DFT results

With PET-OMat-S (machine-learned potential), we obtain for Y3ScCu4Si4 [C2/m] a bulk modulus of 94 GPa.